trigonal Al2Cu [P-3m1], Zn_Al, 5.56% Zn doping by LDA => DOS near EF (about ±0.4 eV) 0.269 states/eV per atom
trirutile Fe2TeO6 by PBE+U (remark: not the ground state) => DOS near EF (about ±0.4 eV) 0.129 states/eV per atom, degree of spin polarisation around EF 14.61 %, maximum local spin moment 4.155 μB; vs expt.: ordered moment 4.2 μB (tetragonal, for Fe, neutron diffraction)
tetragonal WP [I41md], neutral V_P, supercell size: 36 atoms by optB88-vdW => DOS near EF (about ±0.4 eV) 0.504 states/eV per atom
Au2Bi [Fd-3m], neutral Au-on-Bi antisite, 24-atom cell by GGA-PBEsol => DOS near EF (about ±0.4 eV) 0.293 states/eV per atom